First-principles data

At the MS-B86bl level, a neutral vacancy on the Ca sublattice (VCa) in monoclinic K3CaHP2O8 in #12 (60-atom cell) shows a net spin magnetic moment per cell of 2 μB and a maximum spin magnetic moment on a single atom of 0.216 μB.